DFT results

LaYO3 (R3c) was studied in PBE, where its average volume per atom equals 16.0 Å³/atom.
Within r2SCAN, PtCu3Be4 (Im-3m) is found to have an average volume per atom of 10.1 Å³/atom.